At the GGA-PBEsol level, HfNiGe (F-43m) (on the lattice of HfNiSn) shows a largest spin moment on one atom of 0.000 μB.
At the r²SCAN level, cubic TiCl$_{2}$ (titanium chloride) (Fm-3m) shows a largest spin moment on one atom of 1.676 μB.
According to r²SCAN, perovskite KVF3 (Pm-3m) (remark: not the ground state) has a largest spin moment on one atom of 2.695 μB.
At the HSE06 level, cubic TiBr$_{2}$ (titanium bromide) (Fm-3m) shows a largest spin moment on one atom of 1.683 μB.
At the LDA level, TiCoAs (F-43m) (on the lattice of TiCoSb) shows a largest spin moment on one atom of 0.000 μB.
According to TPSS, half-Heusler VFeSb (in the unit cell of NbFeSb) has a largest spin moment on one atom of 0.003 μB.
According to GGA-PBE, cubic TiNiSn intermetallic (F-43m) (in the unit cell of HfNiSn) has a largest spin moment on one atom of 0.000 μB.
According to HSE06, TiV2CN2 (P-6m2) (on the lattice of TiW2CN2) has a largest spin moment on one atom of 0.679 μB.
According to LDA (VWN), cubic VCoSn intermetallic (F-43m) (in the unit cell of NbCoSn) has a largest spin moment on one atom of 0.000 μB.
At the rSCAN level, cubic VFeBi intermetallic (F-43m) (in the unit cell of VFeSb) (remark: doubtful) shows a largest spin moment on one atom of 0.809 μB.
At the GGA-PBEsol level, cubic CoNi$_{3}$Al$_{4}$ intermetallic (Im-3m) (remark: doubtful) shows a largest spin moment on one atom of 0.553 μB.
According to GGA-PBEsol, Hf3VN4 (P4/mmm) (remark: doubtful) has a largest spin moment on one atom of 0.861 μB.
According to revPBE, hexagonal NiAg$_{3}$ intermetallic (P-6m2) (remark: doubtful) has a largest spin moment on one atom of 0.224 μB.
At the GGA-PBEsol level, Ru3Mo (P4/mmm) (on the lattice of W3Mo) shows a largest spin moment on one atom of 0.000 μB, a Drude plasma energy (mean over directions) of 5.461 eV, a Drude plasma energy (in the basal plane) of 5.147 eV, a Drude plasma energy (along c) of 6.041 eV, a resistivity times mean free path, ρλ (mean over directions) of 5.949 10⁻¹⁶ Ω m² and a resistivity times mean free path, ρλ (in the basal plane) of 7.036 10⁻¹⁶ Ω m².
At the r²SCAN level, cubic NiCu$_{3}$ intermetallic (Pm-3m) (in the unit cell of PtCu$_{3}$) shows a largest spin moment on one atom of 0.000 μB.
According to HSE06, RuCoSi (F-43m) has a largest spin moment on one atom of 1.593 μB.
According to AM05, tetragonal PdTi intermetallic (P4/mmm) (in the unit cell of PdCd) (remark: doubtful) has a largest spin moment on one atom of 0.000 μB.